DFT results

- K2GaAlSe4 in I-42m: hybrid DFT (HSE06) mean atomic volume 26.7 Å^3/atom